Computed values

At the PBEsol on HSE06 geometries level, the chlorine-carbon pair (ClO–CO) in monoclinic zirconia in P2_1/c (charge 0, spin 1/2, on the O site with 4 Zr at a mean 2.21 Å and the O site with 3 Zr at a mean 2.09 Å, about C1 symmetry, nucleus: Zr with 6 O at 2.07 to 2.36 Å and 1 C at 2.21 Å, 2.21 Å from the atom with the most spin) (remark: this charge is never the stable one; the isotropic part is numerically unsure by about 3 MHz; the isotropic part lacks core polarization) shows an a_iso(⁹¹Zr) of -97.8 MHz.